First-principles data

compound & space group & functional & result \\
\hline
Sr2EuPaO6 & #12 & r2SCAN & magnetic moment per atom 0.6 μ_B/atom \\
Ca8NiAu2 & #12 & r2SCAN & R at λ = 450 nm 63 %; R at λ = 550 nm 67 %; R at λ = 633 nm 69 %; R at λ = 650 nm 69 % \\
C8H9NO5S & P-1 & r²SCAN+rVV10 shifted to the HSE06 gap & refractive index at 589 nm for light polarized at 18° to a 1.55; refractive index n for 589 nm light polarised at 33° to the c axis 1.91; refractive index at 589 nm nearly normal to the ac plane 2.03 \\
Am2Ti2O5S2 & I4/mmm & r2SCAN & R at λ = 450 nm 21 %; R at λ = 550 nm 22 %; R at λ = 633 nm 19 %; R at λ = 650 nm 19 % \\
MgMn3Se4 & #31 & r²SCAN+rVV10 & VB1–VB2 splitting in the spin channel of the VBM 0.21 eV \\
PdCu4Au & #216 & r2SCAN & shear modulus of elasticity 51.2 GPa; Young's modulus of elasticity 139 GPa; Poisson's coefficient ν 0.36; ρ 11.8 g/cm³; modulus of hydrostatic compression 162 GPa; universal anisotropy 0.23 \\
HfTiMoAu & P4mm & r2SCAN & volume-normalized absorption cross section of a small nanosphere in water (400–700 nm) 11 μm²/μm³; volume-normalized absorption cross section of a small nanosphere in water (700–1350 nm) 5.6 μm²/μm³ \\
Ti4Ru3Zn & #47 & r2SCAN & free-carrier plasma frequency 3.39 eV; RMS Fermi velocity 4.50 ×10⁵ m/s; ρ0λ product 20.3 ×10⁻¹⁶ Ω m²; lowest plasma frequency ωp 2.75 eV; ωp,max 3.89 eV; ρ × λ (best axis) 16.5 ×10⁻¹⁶ Ω m² \\